Calculated properties

HSE06 on r2SCAN geometries gives a Zn atom (with a share of the trapped electrons; neighbours O at 2.03, 2.04, 2.09 and 2.26 Å; nearest metal In at 2.64 Å; 1.91 Å from the defect) at an O vacancy (charge 0; the missing O was bonded to 1 In, 1 Ga and 2 Zn; nearest metals In at 1.7 Å, Zn at 1.9 Å, Zn at 2.1 Å, Ga at 2.6 Å and In at 3.3 Å) in amorphous InGaZnO4 (remark: such values missed their lab check; a learned potential made the glass) a ⁶⁷Zn quadrupole coupling constant (C_Q) of -13.0 MHz and an asymmetry parameter η of the electric field gradient tensor of 0.64.
LAK on r2SCAN geometries gives a Zn atom (bonded to 5 O; 2.87 Å from the defect) at interstitial H (charge +1; as a hydroxyl; nearest metals Zn at 2.2 Å, Zn at 2.3 Å, In at 2.7 Å, In at 2.8 Å and Zn at 2.9 Å) in a-InZnO (In:Zn = 1:3) (remark: such values missed their lab check; a learned potential made the glass) a ⁶⁷Zn quadrupole coupling constant (C_Q) of 18.6 MHz.
DFT (r2SCAN) predicts that a Zn atom (bonded to 4 O; to 5 O without the defect; 3.72 Å from the defect) at an O vacancy holding one H (charge +1; as H on metal; the missing O was bonded to 1 In, 1 Ga and 1 Zn; nearest metals Zn at 1.7 Å, In at 2.1 Å, Ga at 2.5 Å, Ga at 3.0 Å and Zn at 3.6 Å) in a-In–Ga–Zn–O with cation ratio In:Ga:Zn = 2:1:1 (remark: such values missed their lab check; a learned potential made the glass; includes a lasting rearrangement of the glass) has a ⁶⁷Zn quadrupole coupling constant (C_Q) of -21.9 MHz and an asymmetry parameter η of the electric field gradient tensor of 0.41.
HSE06 on r2SCAN geometries gives a Zn atom (bonded to 4 O; 3.30 Å from the defect) at an O vacancy holding one H (charge -1; as H on metal; the missing O was bonded to 4 Zn; nearest metals Zn at 1.1 Å, Zn at 1.6 Å, Zn at 2.2 Å, Zn at 3.2 Å and Zn at 3.3 Å) in amorphous In-Ga-Zn oxide (In:Ga:Zn = 1:1:4) (remark: such values missed their lab check; a learned potential made the glass; metals trap two of the electrons, and in HSE06 such forms are almost never as stable as charge +1; includes a lasting rearrangement of the glass) a ⁶⁷Zn quadrupole coupling constant (C_Q) of -12.8 MHz.
DFT (r2SCAN) predicts that a Zn atom (bonded to 4 O; 3.38 Å from the defect) at an O vacancy (charge 0; the missing O was bonded to 1 In, 1 Ga and 2 Zn; nearest metals Zn at 1.6 Å, Ga at 1.8 Å, Zn at 1.8 Å, In at 2.9 Å and Zn at 3.4 Å) in a-In–Ga–Zn–O with cation ratio In:Ga:Zn = 2:1:2 (remark: such values missed their lab check; a learned potential made the glass) has a ⁶⁷Zn quadrupole coupling constant (C_Q) of 36.2 MHz and an asymmetry parameter η of the electric field gradient tensor of 0.36.
LAK on r2SCAN geometries predicts that a Zn atom (bonded to 4 O; 2.91 Å from the defect) at interstitial H (charge +1; as a hydroxyl; nearest metals In at 2.6 Å, Zn at 2.7 Å, In at 2.7 Å, Ga at 2.7 Å and In at 2.8 Å) in a-In–Ga–Zn–O with cation ratio In:Ga:Zn = 3:1:1 (remark: such values missed their lab check; a learned potential made the glass; the sign means little, as η is near 1) has a ⁶⁷Zn quadrupole coupling constant (C_Q) of 16.0 MHz.
HSE06 on r2SCAN geometries gives a Zn atom (bonded to 4 O at 1.94 to 2.14 Å) in a-In–Ga–Zn–O with cation ratio In:Ga:Zn = 5:1:6 (pristine, quenched model 3) (remark: such values missed their lab check; a learned potential made the glass) a ⁶⁷Zn quadrupole coupling constant (C_Q) of -25.8 MHz.
r2SCAN with semicore states gives a Zn atom (bonded to 5 O at 1.89 to 2.22 Å) in a-In–Ga–Zn–O with cation ratio In:Ga:Zn = 2:2:1 (pristine, quenched model 6) (remark: such values missed their lab check; a learned potential made the glass; the sign means little, as η is near 1) a ⁶⁷Zn quadrupole coupling constant (C_Q) of -31.5 MHz.
LAK on r2SCAN geometries gives a Zn atom (bonded to 4 O; 3.08 Å from the defect) at an O vacancy (charge 0; the missing O was bonded to 1 Ga and 3 Zn; nearest metals Zn at 2.1 Å, Zn at 2.1 Å, Zn at 2.5 Å, Ga at 2.6 Å and Ga at 3.1 Å) in amorphous In-Ga-Zn oxide (In:Ga:Zn = 1:3:6) (remark: such values missed their lab check; a learned potential made the glass) a ⁶⁷Zn quadrupole coupling constant (C_Q) of 24.2 MHz.
DFT (r2SCAN) predicts that a Zn atom (bonded to 5 O; 3.58 Å from the defect) at an O vacancy holding one H (charge +1; as H on metal; the missing O was bonded to 4 Zn; nearest metals Zn at 1.8 Å, Zn at 1.8 Å, Zn at 2.4 Å, Zn at 2.9 Å and Zn at 3.1 Å) in amorphous In-Zn oxide (In:Zn = 1:5) (remark: such values missed their lab check; a learned potential made the glass) has a ⁶⁷Zn quadrupole coupling constant (C_Q) of 19.1 MHz and an asymmetry parameter η of the electric field gradient tensor of 0.68.
HSE06 on r2SCAN geometries predicts that a Zn atom (bonded to 4 O; 3.73 Å from the defect) at an O vacancy holding one H (charge +1; as H on metal; the missing O was bonded to 4 Zn; nearest metals Zn at 1.7 Å, Zn at 2.1 Å, Zn at 2.8 Å, Zn at 3.2 Å and Zn at 3.6 Å) in a-GaZnO (Ga:Zn = 1:5) (remark: such values missed their lab check; a learned potential made the glass; includes a lasting rearrangement of the glass) has a ⁶⁷Zn quadrupole coupling constant (C_Q) of 21.7 MHz.
DFT (r2SCAN) predicts that a Zn atom (bonded to 3 O at 1.88 to 1.93 Å) in a-In–Ga–Zn–O with cation ratio In:Ga:Zn = 1:1:2 (pristine, quenched model 5) (remark: such values missed their lab check; a learned potential made the glass) has a ⁶⁷Zn quadrupole coupling constant (C_Q) of 53.7 MHz and an asymmetry parameter η of the electric field gradient tensor of 0.16.
LAK on r2SCAN geometries gives a Zn atom (bonded to 4 O at 1.94 to 2.03 Å) (the lower in coupling of 2 such) in amorphous In-Zn oxide (In:Zn = 1:2) (defect-free, quenched sample 2) (remark: such values missed their lab check; a learned potential made the glass) a ⁶⁷Zn quadrupole coupling constant (C_Q) of -13.0 MHz.
LAK on r2SCAN geometries gives a Zn atom (bonded to 4 O; 2.47 Å from the defect) at an O vacancy holding one H (charge +1; as H on metal; the missing O was bonded to 2 In and 2 Zn; nearest metals Zn at 1.7 Å, In at 2.5 Å, In at 2.7 Å, Zn at 2.8 Å and Ga at 3.1 Å) in a-In–Ga–Zn–O with cation ratio In:Ga:Zn = 5:1:3 (remark: such values missed their lab check; a learned potential made the glass; includes a lasting rearrangement of the glass) a ⁶⁷Zn quadrupole coupling constant (C_Q) of 24.4 MHz.
LAK on r2SCAN geometries predicts that a Zn atom (bonded to 4 O; 3.91 Å from the defect) at interstitial H (charge +1; as a hydroxyl; nearest metals Zn at 2.3 Å, Zn at 2.4 Å, Zn at 2.4 Å, In at 2.5 Å and Ga at 3.0 Å) in a-In–Ga–Zn–O with cation ratio In:Ga:Zn = 4:2:3 (remark: such values missed their lab check; a learned potential made the glass) has a ⁶⁷Zn quadrupole coupling constant (C_Q) of -18.6 MHz.
HSE06 on r2SCAN geometries gives a Zn atom (bonded to 5 O; 2.57 Å from the defect) at interstitial H (charge -1; as a hydroxyl; nearest metals Zn at 2.5 Å, Zn at 2.5 Å, Zn at 2.6 Å, In at 2.7 Å and In at 2.7 Å) in a-In–Ga–Zn–O with cation ratio In:Ga:Zn = 2:1:3 (remark: such values missed their lab check; a learned potential made the glass; metals trap two of the electrons, and in HSE06 such forms are almost never as stable as charge +1; includes a lasting rearrangement of the glass) a ⁶⁷Zn quadrupole coupling constant (C_Q) of -29.7 MHz.
HSE06 on r2SCAN geometries gives a Zn atom (bonded to 4 O; 2.61 Å from the defect) at interstitial H (charge +1; as a hydroxyl; nearest metals Zn at 2.3 Å, Zn at 2.4 Å, Ga at 2.5 Å, Zn at 2.5 Å and Zn at 2.6 Å) in a-GaZnO (Ga:Zn = 1:2) (remark: such values missed their lab check; a learned potential made the glass) a ⁶⁷Zn quadrupole coupling constant (C_Q) of 16.8 MHz.
DFT (r2SCAN) predicts that a Zn atom (bonded to 4 O; 2.91 Å from the defect) at interstitial H (charge -1; as a hydroxyl; nearest metals In at 2.6 Å, In at 2.7 Å, In at 2.7 Å, Zn at 2.9 Å and Zn at 3.1 Å) in a-InZnO (In:Zn = 1:1) (remark: such values missed their lab check; a learned potential made the glass; metals trap two of the electrons, and in HSE06 such forms are almost never as stable as charge +1; includes a lasting rearrangement of the glass) has a ⁶⁷Zn quadrupole coupling constant (C_Q) of 12.7 MHz and an asymmetry parameter η of the electric field gradient tensor of 0.32.
HSE06 on r2SCAN geometries gives a Zn atom (bonded to 4 O at 1.92 to 2.01 Å) in a-In–Ga–Zn–O with cation ratio In:Ga:Zn = 1:3:2 (pristine, quenched model 4) (remark: such values missed their lab check; a learned potential made the glass) a ⁶⁷Zn quadrupole coupling constant (C_Q) of 15.3 MHz.
HSE06 on r2SCAN geometries predicts that a Zn atom (with a share of the trapped electrons; neighbours O at 1.90, 1.94 and 2.19 Å; nearest metal In at 2.72 Å; 1.76 Å from the defect) at an O vacancy holding one H (charge -1; as H on metal; the missing O was bonded to 3 In and 1 Zn; nearest metals Zn at 1.8 Å, In at 1.8 Å, In at 2.2 Å, Zn at 2.9 Å and In at 3.2 Å) in a-InZnO (In:Zn = 2:1) (remark: such values missed their lab check; a learned potential made the glass; it may ionize in a larger cell; metals trap two of the electrons, and in HSE06 such forms are almost never as stable as charge +1) has a ⁶⁷Zn quadrupole coupling constant (C_Q) of 27.2 MHz and an asymmetry parameter η of the electric field gradient tensor of 0.61.